With r²SCAN+rVV10, we obtain for an inhibitor layer of dichlorodimethylsilane (bound by SiMe2Cl2 → SiC2H5Cl2* + ½ H2) on clean (0001) surface of ruthenium (1.57 nm² cell, 0.6 molecules per nm²) a fraction of the surface covered by the molecules' van der Waals spheres of 0.20, a diameter of the widest opening of 9.8 Å and a mean height of the molecules' top atoms above the surface of 5.4 Å.